ZnMoN₂ (P6₃/mmc, hexagonal) (+1.5% (101̄0) biaxial strain) was studied in HSE12s, where its computed smallest direct gap equals 2.253 eV.
SbInO₃ (Pna2₁, orthorhombic) was studied in r2SCAN, where its density equals 6.834 g/cm³, its mean distance to the nearest neighbour equals 2.067 Å, its lattice constant a equals 5.944 Å, its lattice constant b equals 5.390 Å, its lattice constant c equals 8.634 Å and its mean distance from the Sb site to its 6 nearest neighbours equals 2.392 Å.
Within PET-MAD-S 1.6 (machine-learned potential), Ta₇Ir (Pm3̄, cubic) is found to have a volume of 17 Å³ per atom.
RaCd₂As₂ (P3̄m1, trigonal) was studied in PBEsol, where its shear modulus (Hill average) equals 26.90 GPa, its Young's modulus (Hill average) equals 68.38 GPa, its elastic constant C11 equals 91.71 GPa, its elastic constant C12 equals 29.18 GPa, its elastic constant C13 equals 29.46 GPa and its elastic constant C33 equals 88.28 GPa.
Within PBEsol, Pb₃Se₂Te (P2₁/m, monoclinic) (remark: without LO-TO splitting) is found to have a highest zone-center phonon of 140 cm⁻¹.
Within PET-OMat-S (machine-learned potential), Nb₂RuMo₂ (I4/mmm, tetragonal) is found to have a formation energy of -0.1 eV per atom.
BeZn4S3Te2 (R3m) was studied in PBEsol, where its elastic constant C13 equals 38.69 GPa, its elastic constant C33 equals 131.0 GPa, its elastic constant C44 equals 26.20 GPa, its Poisson's ratio (Hill average) equals 0.303, its longitudinal speed of sound in a polycrystal equals 4.665 km/s and its transverse speed of sound in a polycrystal equals 2.482 km/s.
Within HSE06, RbLaSnBr6 (P312) (+1% biaxial strain in the (11-20) plane) is found to have a computed smallest direct gap of 4.320 eV.
Within r2SCAN, InGaAlN₃ (Pmm2, orthorhombic) is found to have a density of 5.704 g/cm³, a mean distance to the nearest neighbour of 1.946 Å, a lattice constant a of 3.251 Å, a lattice constant b of 9.822 Å, a lattice constant c of 4.622 Å and a mean distance from the N site to its 4 nearest neighbours of 2.004 Å.
Hf₂SiO (P6₃/mmc, hexagonal) (+1.5% (0001) biaxial strain) was studied in r2SCAN (remark: without LO-TO splitting), where its highest zone-center phonon equals 444 cm⁻¹.
Within r2SCAN, V₂Cu₃ (I4/mmm, tetragonal) is found to have a lowest optical phonon at the zone centre (negative if imaginary) of 120.0 cm⁻¹.
CdHgZn₂S₄ (P4̄2m, tetragonal) (shear strain of +5.4% between the [110] and [001] directions) was studied in SOGGA, where its lowest optical phonon at the zone centre (negative if imaginary) equals 39.79 cm⁻¹.